| compound | space group | method | remark | highest optical phonon frequency at Γ [cm-1] |
|---|---|---|---|---|
| monoclinic CsAlO2 | P2/m, #10 | r2SCAN0 | without LO-TO splitting | 947 |
| rhombohedral Mg3Cd4SnTe8 | R3m, #160 | r2SCAN+rVV10 | without LO-TO splitting | 281 |
| orthorhombic AcAl2N3 | Cmc2_1, #36 | r2SCAN | without LO-TO splitting | 780 |
| monoclinic CuBeF4 | P2_1/c, #14 | r2SCAN+U+rVV10 | without LO-TO splitting | 894 |
| orthorhombic BaO3 | Aea2, #41 | r2SCAN | without LO-TO splitting | 916 |
| hexagonal BaTiO(BO3)F | P6_3, #173 | r2SCAN | without LO-TO splitting | 1254 |
| monoclinic CdInGaGeN4 | Pc, #7 | r2SCANh | without LO-TO splitting | 762 |
| rhombohedral Rh2Si3Te3 | R-3, #148 | HSEsol | without LO-TO splitting | 431 |
| orthorhombic La2MgO4 | Cmce, #64 | PBE0 | without LO-TO splitting | 676 |
| orthorhombic TaVO5 | Pnma, #62 | r2SCAN+U+rVV10 | without LO-TO splitting | 1023 |
| BaSiO2(CN2) | Cm | PBE0 | without LO-TO splitting | 2217 |